## BaRuP (P4/nmm, #129)
vdW-DF2 results
K0: 36 GPa

## Rh3Ga2Al2 (R-3m, #166)
PBEsol results
lowest ω_opt(Γ) (< 0 if imaginary): 94.28 cm^-1

## CsThS2F (P21/m), (010) surface, 8.4 Å film
PBEsol results
ionisation energy: 4.5 eV

## Li2Cu2TiS4 (I-42m), neutral Cu vacancy, 36-atom cell
vdW-DF-C09 results
remark: doubtful
total spin magnetic moment of the cell: 0.182 Bohr magnetons
maximum local spin moment: 0.024 Bohr magnetons

## Cd4ZnS4Se (Imm2, #44), (010) slab, film thickness 8.1 Å
vdW-DF-C09 results
remark: doubtful: it includes the strain energy of another functional's geometry
surface energy: 0.6 J/m²

## MnFeSi2 (P4/mmm, #123), neutral manganese-on-silicon antisite, 32-atom host supercell
r²SCAN results
remark: doubtful: the cells may be in different spin or electronic states, so their differences needn't come from the stated change
electronic density of states near the Fermi level (within about 0.4 eV): 0.433 states/eV per atom

## ZrMnGa5 (P4/mmm, #123), sodium substituting for zirconium, site fraction 1/4
PBEsol results
substitution energy: 2.2 eV

## Mg2TaN3 (C2/c, #15), (110) slab, film thickness 5.0 Å
HSE06 results
mean NN distance: 1.956 Å
vertical distance between the film's topmost and bottommost nuclei: 3.875 Å
minimum atomic pair distance r_min: 1.868 Å

## MgLa2O4 (Cmce, #64), (110) slab, film thickness 12.5 Å
HSE06 results
mean NN distance: 2.141 Å
vertical distance between the film's topmost and bottommost nuclei: 12.00 Å
minimum atomic pair distance r_min: 1.967 Å

## Tl2Sn2S3 (C2/c, #15), neutral tin-on-thallium antisite, 28-atom cell, μi = μi(pure element)
OFR2 results
remark: doubtful: it includes the strain energy of another functional's geometry
energy of formation: 0.8 eV

## Mg3Pd4Al2 (P-3m1)
r²SCAN results
mean atomic volume: 15 A^3/atom

## MgPbS2 (R-3m, #166), (11-20) slab, film thickness 7.8 Å
LDA results
theoretical band gap: 1.9 eV

## CrRh (Cmmm, #65), (100) slab, film thickness 5.7 Å
HSE06 results
remark: doubtful: it includes the strain energy of another functional's geometry
surface energy: 2.8 J/m²

## Cu2NiAsS4 (I-42m, #121), cobalt substituting for nickel, site fraction 1/4
PBEsol results
cell parameter a: 5.213 Å
unit cell dimension c: 10.28 Å
average bond length at the dopant site (4 nearest neighbors): 2.125 Å
ΔV_atom/V_atom: 0.204 %

## CuGe2P3 (Imm2, #44)
HSE06 results
remark: doubtful: it includes the strain energy of another functional's geometry
formation energy: -0.1 eV/atom

## Hf2TaSe6, neutral hafnium vacancy in a sheet, 27-atom host supercell
r²SCAN results
distance between the outermost atomic planes: 3.240 Å
average displacement of first-nearest-neighbor atoms away from the defect site: 0.017 Å
maximum change in position of a host atom: 0.205 Å